{"compound": "CoBi", "space_group": "No. 194", "method": "GGA-PBEsol", "bulk modulus [GPa]": 124}
{"compound": "PtPd3", "space_group": "No. 65", "method": "r²SCAN", "bulk modulus [GPa]": 209}
{"compound": "Sc2NiGa", "space_group": "No. 123", "method": "HSE06", "bulk modulus [GPa]": 97}
{"compound": "ZnNi2AuN", "space_group": "No. 123", "method": "PET-OMat-S (machine-learned potential)", "bulk modulus [GPa]": 165}
{"compound": "Zr2Ti2CoIrSi4", "space_group": "No. 21", "method": "MACE-MPA-0 (machine-learned potential)", "bulk modulus [GPa]": 161}
{"compound": "W5MoN6", "space_group": "No. 156", "method": "GGA-PBEsol", "bulk modulus [GPa]": 314}
{"compound": "ordered Mg0.2Cd0.4Zn0.4S", "space_group": "No. 44", "method": "BLYP", "bulk modulus [GPa]": 51}
{"compound": "CaMgTl2Br6", "space_group": "No. 148", "method": "r²SCAN", "bulk modulus [GPa]": 24}
{"compound": "ZnCdGeSe4", "space_group": "I-4", "method": "GGA-PBEsol", "bulk modulus [GPa]": 34}
{"compound": "CsNaO2Cl", "space_group": "No. 8", "method": "SevenNet-0 (machine-learned potential)", "remark": "doubtful: it relaxed to a cell whose proportions differ from the given one's by over 8%", "bulk modulus [GPa]": 18}
{"compound": "NbW2Mo", "space_group": "No. 225", "method": "GGA-PBEsol", "bulk modulus [GPa]": 277}
{"compound": "HgAlAsSe", "space_group": "No. 160", "method": "PBEsol+D3(BJ)", "bulk modulus [GPa]": 67}
{"compound": "Ba10SrLa", "space_group": "No. 139", "method": "MACE-MPA-0 (machine-learned potential)", "bulk modulus [GPa]": 13}
{"compound": "Mg2Ge2PBiAs2", "space_group": "No. 5", "method": "GGA-PBEsol", "bulk modulus [GPa]": 51}
{"compound": "In5GaP5Sb", "space_group": "Pmm2", "method": "PET-MAD-S 1.6 (machine-learned potential)", "bulk modulus [GPa]": 62}
{"compound": "YFI2", "space_group": "No. 194", "method": "vdW-DF3-opt1", "bulk modulus [GPa]": 29}
{"compound": "Cu2MgGeSe4", "space_group": "No. 82", "method": "GGA-PBEsol", "bulk modulus [GPa]": 64}
{"compound": "MgSrPdAg", "space_group": "No. 160", "method": "SevenNet-0 (machine-learned potential)", "bulk modulus [GPa]": 43}
{"compound": "Hf5Ni", "space_group": "P4/mmm", "method": "MACE-MPA-0 (machine-learned potential)", "bulk modulus [GPa]": 109}
{"compound": "HgGa4As4S", "space_group": "No. 160", "method": "GGA-PBEsol", "bulk modulus [GPa]": 67}
{"compound": "Au2HgGeS2Se2", "space_group": "C2", "method": "GGA-PBEsol", "bulk modulus [GPa]": 18}
{"compound": "RbMoSO6", "space_group": "No. 149", "method": "MACE-MPA-0 (machine-learned potential)", "bulk modulus [GPa]": 53}
{"compound": "ordered LiCaBr0.5Cl2.5", "space_group": "No. 1", "method": "GGA-PBEsol", "bulk modulus [GPa]": 27}
{"compound": "Hf3InN", "space_group": "Pm-3m", "method": "PET-OMat-S (machine-learned potential)", "bulk modulus [GPa]": 141}
{"compound": "Mg4ZnGa", "space_group": "No. 123", "method": "SevenNet-0 (machine-learned potential)", "bulk modulus [GPa]": 42}
{"compound": "BaRh2GaAs", "space_group": "No. 107", "method": "HSE06", "bulk modulus [GPa]": 68}
{"compound": "ScIn2AlO6", "space_group": "C2/m", "method": "GGA-PBEsol", "bulk modulus [GPa]": 179}
{"compound": "In3Al3P5Sb", "space_group": "No. 8", "method": "GGA-PBEsol", "bulk modulus [GPa]": 70}
{"compound": "ordered Ba0.25Sr0.75AgP0.5As0.5", "space_group": "No. 8", "method": "PET-OMat-S (machine-learned potential)", "bulk modulus [GPa]": 51}
{"compound": "BaMnNiSbAs", "space_group": "No. 20", "method": "GGA-PBEsol", "bulk modulus [GPa]": 58}
{"compound": "ordered Cd0.125Zn0.875S0.5Se0.5", "space_group": "No. 156", "method": "GGA-PBEsol", "bulk modulus [GPa]": 68}
{"compound": "CdZn5STe4Se", "space_group": "No. 8", "method": "PET-OMAD-S (machine-learned potential)", "bulk modulus [GPa]": 52}